Relaxed structures from a DFT study of the reaction Ti-O + NH3 → Ti-NH2 + H-O of one molecule with one Ti-O bond in amorphous TiSi2O6

They can include metastable forms, forms that only their symmetry keeps from distorting, and reference structures, such as a clean host or a free molecule. Many lattices were held, and may come from another functional. Learned potentials proposed many of the starting structures, and made any amorphous part.

A cell of the film with the gas or its products, at a minimum along the reaction's path (3 H, 1 N, 72 O, 24 Si and 12 Ti atoms), relaxed in r2SCAN+rVV10:
112
Lattice="11.8276 0.0643 -0.23 0.0642 11.7037 0.0183 -0.2289 0.0183 12.0015" pbc="T T T"
Ti 5.134 7.695 -0.063
Ti 2.169 4.911 0.062
Si 2.902 9.715 0.149
O 10.511 4.5 0.289
O 2.694 11.307 0.322
O 6.524 0.194 0.404
O 6.86 8.049 0.371
Ti 5.308 4.006 0.649
O 9.097 0.47 0.834
O 4.026 6.905 1.198
O 6.351 5.329 1.379
O 2.338 1.944 1.545
Si 7.746 11.691 1.541
Si 2.074 0.356 1.631
O 2.644 9.033 1.626
O 0.466 0.116 1.676
Ti 10.769 1.075 1.666
O 2.207 4.552 1.847
O 4.535 3.251 2.074
Ti 10.309 4.449 2.097
Ti 6.991 8.58 2.071
O 7.852 10.177 2.078
O 10.834 2.736 2.312
Si 3.742 8.058 2.325
Si 2.932 3.199 2.388
O 5.222 8.789 2.451
O 8.574 4.609 2.583
Si 7.248 5.536 2.734
O 7.434 0.933 2.827
O 7.672 7.106 2.877
O 2.876 11.463 2.941
O 11.268 5.635 3.07
O 10.14 0.124 3.199
H 9.211 0.263 3.461
O 3.331 7.586 3.807
O 5.161 0.204 3.906
O 2.744 3.022 3.965
H 9.102 2.234 4.085
O 6.403 5.14 4.059
Si 6.51 1.044 4.17
Si 3.726 11.41 4.302
O 0.637 1.522 4.423
O 6.329 2.6 4.498
O 10.761 8.285 4.49
Ti 11.001 6.477 4.668
O 0.36 10.636 4.791
N 9.664 1.916 4.869
O 3.699 9.935 4.935
Ti 11.097 0.639 4.959
Si 2.046 2.003 5.007
Si 6.323 4.033 5.234
Si 3.789 8.34 5.184
O 3.049 0.767 5.333
Si 11.33 9.579 5.302
O 7.281 0.392 5.421
O 9.574 5.647 5.393
O 5.33 7.982 5.572
H 9.437 2.455 5.698
O 10.134 10.554 5.928
O 4.94 4.116 6.082
O 0.463 6.228 6.152
O 7.556 4.245 6.287
O 1.773 2.76 6.381
O 2.879 7.824 6.405
Si 9.014 4.855 6.693
O 6.294 10.128 6.672
O 0.34 8.888 6.792
O 11.114 1.053 6.863
Si 6.114 8.565 6.864
Si 6.937 11.571 6.907
O 7.537 7.811 7.05
O 9.984 3.629 7.126
Ti 1.298 7.468 7.204
O 5.714 0.785 7.537
Ti 10.088 11.395 7.616
Si 4.619 4.321 7.66
O 8.273 11.502 7.809
Si 2.227 2.809 7.914
O 3.039 4.221 8.034
O 5.1 5.786 8.016
O 9.01 5.887 7.951
O 5.272 8.336 8.246
O 3.279 1.625 8.316
Ti 10.914 2.588 8.297
Si 8.205 7.202 8.414
O 5.378 3.172 8.532
Si 4.875 1.62 8.626
O 10.87 10.107 8.597
O 0.871 2.747 8.771
Si 5.467 6.94 9.048
O 1.238 7.368 9.034
O 10.197 1.007 9.181
O 9.033 8.347 9.16
O 7.028 6.773 9.444
O 10.415 3.562 9.771
Si 10.168 9.286 9.812
O 5.141 1.027 10.111
O 4.592 6.864 10.387
O 7.746 1.222 10.46
O 11.186 8.272 10.541
Si 0.916 7.787 10.569
Ti 9.391 0.61 10.793
O 9.584 10.479 10.775
O 1.724 9.124 11.01
Si 6.296 1.316 11.2
Si 10.981 3.451 11.273
O 0.753 3.678 11.519
O 1.303 6.549 11.543
O 3.648 4.45 11.616
O 10.599 1.885 11.744
O 4.198 9.35 11.723
O 6.115 2.787 11.843

A cell of the film after the reaction (3 H, 1 N, 72 O, 24 Si and 12 Ti atoms), relaxed in r2SCAN+rVV10:
112
Lattice="11.8276 0.0643 -0.23 0.0642 11.7037 0.0183 -0.2289 0.0183 12.0015" pbc="T T T"
Ti 2.085 4.88 0.064
O 10.538 4.567 0.18
Ti 5.31 7.647 0.313
Si 2.886 9.57 0.256
O 2.626 11.158 0.371
O 6.514 0.45 0.46
Ti 5.283 4.3 0.629
O 6.993 8.373 0.597
O 9.089 0.59 1.102
O 6.332 5.732 1.32
O 3.904 6.772 1.308
O 2.69 1.867 1.414
Si 2.061 0.386 1.581
O 0.449 0.468 1.595
Si 7.574 0.279 1.687
O 2.089 4.417 1.822
O 2.572 8.932 1.751
Ti 10.303 4.527 1.983
Ti 10.664 1.037 2.1
O 4.58 3.537 2.091
O 10.763 2.848 2.344
Si 3.003 3.172 2.321
Ti 6.986 8.807 2.299
O 8.558 4.828 2.417
Si 3.641 7.91 2.438
O 7.611 10.521 2.397
O 5.167 8.587 2.49
Si 7.266 5.759 2.694
O 7.172 1.351 2.846
H 11.599 10.434 2.843
O 11.365 5.665 2.938
O 7.706 7.297 3.029
O 2.69 11.458 2.984
O 10.923 11.054 3.158
O 5.02 0.316 3.881
O 2.745 2.873 3.877
O 6.381 5.215 3.943
N 9.732 1.141 4.012
O 3.257 7.51 3.953
H 8.947 0.501 4.131
Si 6.297 1.256 4.206
H 9.456 2.066 4.343
Si 3.634 11.401 4.287
O 0.605 1.385 4.439
O 10.895 8.182 4.479
Ti 11.142 6.36 4.588
O 6 2.743 4.729
O 3.702 9.912 4.866
Ti 11.306 0.243 4.958
Si 2.026 1.95 4.977
Si 6.203 4.265 5.237
O 9.651 5.514 5.153
Si 3.657 8.357 5.298
O 7.14 0.533 5.397
O 2.962 0.693 5.389
O 0.582 10.323 5.367
Si 11.272 9.311 5.583
O 5.142 7.974 5.839
O 10.076 10.389 5.944
O 4.869 4.604 6.103
O 0.568 5.996 6.112
O 7.489 4.46 6.224
O 1.76 2.791 6.293
Si 9.027 4.907 6.522
O 2.615 8.006 6.478
O 10.948 1.006 6.693
O 6.105 10.228 6.671
Si 6.804 11.66 6.883
O 9.865 3.595 6.97
O 7.524 7.978 6.99
Si 6.05 8.664 6.994
O -0.09 8.42 7.132
Ti 1.213 7.224 7.318
O 5.654 0.914 7.569
Ti 9.972 11.418 7.586
Si 4.468 4.557 7.677
O 9.19 6.073 7.655
O 8.16 11.503 7.738
Si 2.146 2.87 7.85
O 2.879 4.325 7.958
Ti 10.781 2.627 8.207
O 3.234 1.754 8.336
O 4.766 5.982 8.303
Si 8.289 7.272 8.257
O 5.286 3.361 8.421
O 5.443 8.431 8.499
Si 4.836 1.806 8.629
O 0.753 2.724 8.627
O 10.832 10.225 8.607
O 10.06 1.068 9.089
O 9.013 8.42 9.118
O 7.176 6.58 9.213
Si 5.609 6.975 9.22
O 1.257 7.149 9.152
O 10.382 3.665 9.644
Si 10.141 9.364 9.807
O 5.171 1.308 10.135
O 11.165 8.322 10.489
O 7.78 1.423 10.58
Si 0.862 7.706 10.631
O 5.086 6.843 10.728
Ti 9.411 0.719 10.821
O 9.59 10.554 10.796
O 1.758 8.979 11.075
Si 10.952 3.496 11.157
Si 6.307 1.571 11.257
O 0.739 3.655 11.384
O 10.534 1.966 11.61
O 3.589 4.519 11.591
O 1.101 6.499 11.685
O 6.109 3.064 11.873
O 4.194 9.193 11.908
